Rb2NaVF6 in Fm-3m by r2SCAN+U → bulk modulus B0 48 GPa
Sc3Hf3FeGa2 in P-62m, #189 by PBE → bulk modulus B0 88 GPa
Cs2LiBiF6 in Fm-3m, #225 by r2SCAN+rVV10 → bulk modulus B0 42 GPa
Ti5W3B4N4 in Pmm2 by r2SCAN → bulk modulus B0 302 GPa